Simulation summary

At the GGA-PBEsol level, Ca substituting for Pu in trigonal PuNiGa (space group P31m) (substitution level 1/9) (remark: not the ground state) shows a cell parameter a of 6.663 Å, a unit-cell parameter c of 3.969 Å, a mean dopant–neighbour distance over the 15 closest atoms of 3.107 Å and a relative change in volume per atom of 0.420 %. At the HSE level, Pb substituting for Ga in hexagonal Zr₆FeGa₂ (space group P6̄2m) (substitution level 1/6) shows a density of states N(E) averaged over approximately EF ± 0.4 eV of 0.789 states/eV per atom. At the PBEsol+SOC level, the (110) surface of CrIrGa2 (space group Fm-3m) (4.3 Å film) shows a surface energy of 1.53 J/m². According to MACE-MPA-0 (machine-learned potential), monoclinic Co₂PdAu₆ (space group C2/m) has an E_form of 0.15 eV atom⁻¹. According to r²SCAN, a (112̄0)-oriented surface of rhombohedral Sc₃HfPd₄ (space group R3̄m) (11.6 Å thick film) has a ⟨dNN⟩ of 2.735 Å, a film thickness measured between the outermost atomic centers of 9.492 Å and a minimum interatomic distance of 2.675 Å. According to r²SCAN+D3(BJ), a neutral P vacancy (site 4 of 6) in InAl2P3 (space group P3m1) (48-atom cell) (remark: doubtful: the moment doesn't fit the electron count, so bands are partly filled on this k-mesh) has a cell spin magnetic moment of 0.556 μ_B and a largest atomic spin magnetic moment of 0.052 μ_B. At the HISS level, trigonal Ba₂SrFeSn₂O₉ (space group P3m1) shows a magnetization M of 0.27 Bohr magnetons per atom. According to vdW-DF2, Ge substituting for In in hexagonal Y₄InSnC₂ (space group P6̄m2) (substitution level 1/4) has a density of states N(E) averaged over approximately EF ± 0.4 eV of 0.466 states/eV per atom. According to GGA-PBEsol, hexagonal LaRuIn (space group P6̄2m) (remark: without LO-TO splitting) has a top zone-centre optical mode of 178 cm^-1. At the GGA-PBEsol level, a neutral Cs vacancy (3-fold site) in Cs2AuCdO (space group P-1) (30-atom cell, from the pure elements) shows a ΔEf of 1.22 eV. According to PET-MAD-S 1.6 (machine-learned potential), trigonal Y₃ScC₂Se₂ (space group P3m1) has a volume per atom of 19.3 Å³ per atom. At the TASK level, a (1 0 0)-oriented surface of orthorhombic MgPb₂Sn₂Se₅ (space group Imm2) (8.3 Å thick film) shows an IP of 4.45 eV.